Simulation summary

HfO2 in Pca21, native O interstitial, lowest-energy configuration for each charge state
functional: r2SCAN
remark: not checked against measurements
relaxation volume of the defect with charge -2, electron chemical potential at the VBM: 7.8 Å³
Ω_rel for q = -2 with E_F at the conduction-band minimum: 4.3 Å³
dΔE_f/dε for (001) in-plane biaxial strain (positive in tension), q = -2, ε_F = 0 at the VBM: -18 meV/%
rate of change of formation energy with axial tensile strain, stress applied along [100] only, charge -2, electron chemical potential at the valence band maximum: 30 meV/%

SiHCl3 adsorption on the bare alpha-quartz SiO2(0001) slab capped by siloxane bridges, molecularly adsorbed at 0.70 per nm²
functional: ωB97M-V//r2SCAN+rVV10
remark: not checked against measurements
binding energy to the surface (negative if bound): -0.37 eV

the gas-phase reaction MoOF4 + Si(OCH3)(OSiH3)3 → MoO(CH3O)F3 + SiF(OSiH3)3, second reactant: a molecular model of a methoxy group; surface modeled: silica
functional: transition-state theory with Eckart tunneling on PBE0-D3(BJ)//ωB97X-D3(BJ)
remark: not checked against measurements; overstated, as the saddle lies below the reactants
log10(k_∞/cm³ molecule⁻¹ s⁻¹) at 100 °C: -18.8
log10(k_∞/cm³ molecule⁻¹ s⁻¹) at 200 °C: -18.4
log10(k_∞/cm³ molecule⁻¹ s⁻¹) at 300 °C: -18.1
log10(k_∞/cm³ molecule⁻¹ s⁻¹) at 400 °C: -17.9

amorphous InGaZnO4 (a-InGaZnO4), O atom (bonded to 2 Ga and 1 Zn; 3.04 Å from the defect) at an O vacancy (charge +2; the missing O was bonded to 1 In, 1 Ga and 1 Zn; nearest metals Ga at 2.1 Å, Zn at 2.1 Å, In at 2.5 Å, Ga at 3.0 Å and Zn at 3.4 Å)
functional: HSE06 on r2SCAN geometries
remark: such values missed their lab check; a learned potential made the glass
¹⁷O quadrupole coupling C_Q (eQV_zz/h): 5.16 MHz

amorphous phase of In-Ga-Zn-O with 5:1:6 cation stoichiometry, Zn atom (bonded to 4 O; 3.37 Å from the defect) at interstitial H (charge -1; as a hydroxyl; nearest metals Zn at 2.4 Å, In at 2.6 Å, In at 2.8 Å, In at 2.9 Å and In at 3.1 Å)
functional: r2SCAN
remark: not checked against measurements; a learned potential made the glass; metals trap two of the electrons, and in HSE06 such forms are almost never as stable as charge +1; includes a lasting rearrangement of the glass; without the cell's charged background, about 0.2 eV higher per unit of positive charge; with the core hole its sign may differ
Zn 1s XPS binding energy shift (initial-state approximation) referenced to the mean of all Zn sites in the defect-free film: 0.39 eV
initial-state contribution to the Zn 1s binding energy shift, referenced to the same atom with no defect present: 0.17 eV

amorphous Al2O3 with 7.2 OH per nm², etch step *Al + *OH + HF(g) + HF(g) → *Al-F + HF(g) + H2O(g) (HF turning OH into H2O, with a second HF as the proton's relay), 1.11 nm² cell
functional: ωB97M-V//r2SCAN+rVV10
remark: not checked against measurements; one patch of a glass that a learned potential made; the surface is metastable, as it has a lower form
overall reaction energy, separated reactants to separated products: -0.62 eV
ΔE (separated reactants → separated products, best site): -0.70 eV
energy of the adsorbed product state with respect to the separated reactants: -1.64 eV
co-desorption energy of the two gaseous products: 1.02 eV

the reaction Cu(P(CH3)3)(acac)* + H* → Cu(P(CH3)3)* + Hacac* on Cu(111), Hacac: acetylacetone (enol), acac: acetylacetonate
functional: harmonic transition-state theory on r2SCAN+rVV10//rev-vdW-DF2
remark: the same calculation in rev-vdW-DF2 missed its lab check on barriers; the path may rise further; only an estimate, as no saddle converged
log10 of the forward rate constant in site⁻¹ s⁻¹ at 200 °C and unit coverages: 2.7
log10 of the forward rate constant in site⁻¹ s⁻¹ at 300 °C and unit coverages: 4.6
log10 of the forward rate constant in site⁻¹ s⁻¹ at 400 °C and unit coverages: 6.0
log10 of the site-normalized backward rate constant in s⁻¹ at unit coverages, 300 °C: 9.3

Ca3Ir4Ge4 in I-43m, r²SCAN geometry
functional: LAK
ρλ at constant λ: 30.2 ×10⁻¹⁶ Ω m²